Simulation summary

Within r2SCAN, Ti at the Al position in zinc-blende AlSb (charge state -1, 2 unpaired electrons) is found to have a shortest Ti–Sb distance around Ti (×4) of 2.75 Å and a longitudinal force constant ΦL(Ti–Sb) for the 4 Sb atoms nearest to Ti of 5.3 eV/Å².